formula, space group, system, method, remark, density of states within about 0.4 eV of the Fermi level [states/eV per atom]
Hf2Zr2NbS10, P3m1, "neutral Hf monovacancy (site 2 of 2), calculated in a cell of 45 atoms", optPBE-vdW, "doubtful: the cells may differ in a second way, such as a distortion that only some of them made, so their differences needn't come from the stated change", 0.160